HISS predicts that Fe on Si's site in beta-Si3N4 [P63/m] (net spin 4 μB at charge 0 and 5 μB at charge -1) (remark: the spin is unsure; may be a broken-symmetry spin state; such values missed their lab check) has a FWHM at 0 K of the luminescence from electron capture by a centre of charge 0 of 0.65 eV. HSE06 (relaxed in HSE06) gives interstitial H in amorphous In-Ga-O with an In/Ga atomic ratio of 1/2 (number of atoms: 180, sample index: 6) (remark: a learned potential made the glass; not checked against measurements; the RPA puts such levels lower in energy) an energy below the CB edge at which the formation energies of the most stable +1 site and the most stable -1 site cross (hydride only for charge -1) of -0.58 eV and an energy of the conduction band minimum relative to the (+1/-1) transition level, between each charge state's most favourable site of -0.35 eV. LAK on r²SCAN geometries gives an O atom (bonded to 1 In and 4 Zn; to 4 Zn without the defect; 3.63 Å from the defect) at interstitial H (charge +1; as a hydroxyl; nearest metals In at 2.5 Å, Zn at 2.5 Å, Zn at 2.5 Å, Zn at 2.7 Å and In at 2.8 Å) in amorphous In-Ga-Zn-O (In:Ga:Zn = 1:1:4) (remark: such values missed their lab check; a learned potential made the glass; includes a lasting rearrangement of the glass) a ¹⁷O quadrupole coupling constant (C_Q) of 1.96 MHz. HSE06 hybrid DFT gives LaCuPb [P6_3/mmc, no. 194] (after r2SCAN structural relaxation) a ρλ along the a axis at constant λ of 48.8 ×10⁻¹⁶ Ω m², a (ρ₀λ)_c, constant mean free path of 86.0 ×10⁻¹⁶ Ω m² and a resistivity scaling figure of merit ρλ (constant-λ approximation, from orientation-averaged σ) of 57.0 ×10⁻¹⁶ Ω m². CCSD(T)//ωB97X-D3(BJ) predicts that the gas-phase electron-impact dissociative ionization e + NiOF → NiO⁺ + F + 2e (remark: not checked against measurements; some of this molecule's thresholds have a large triples correction) has a thermodynamic threshold energy at 0 K of 13.76 eV. r2SCAN meta-GGA predicts that Mn segregated at the Σ7 (21-30)[0001] symmetric tilt grain boundary in hcp Ru (1 solute atom per 0.61 nm²) (remark: this method missed its lab check) has a segregation energy at the preferred site with respect to the substitutional position in bulk Ru (negative = exothermic) of -0.72 eV. ωB97X-D3(BJ) predicts that gaseous Sb(OH)3 (name: trihydroxoantimony) has a zero-point vibrational energy of 1.086 eV, a lowest harmonic frequency of 126 1/cm and a max. harmonic vib. freq. of 3892 1/cm. B2GP-PLYP-D3(BJ)//ωB97X-D3(BJ) predicts that gaseous TaCl5(py) (name: pentachloro(pyridine)tantalum) (remark: not checked against measurements) has a vertical ionization potential of 10.46 eV, an adiabatic ionization energy (AIE) of 9.42 eV, a vertical electron affinity EA_v of 1.79 eV, an adiabatic electron affinity of 2.08 eV and a VDE (anion) of 2.30 eV.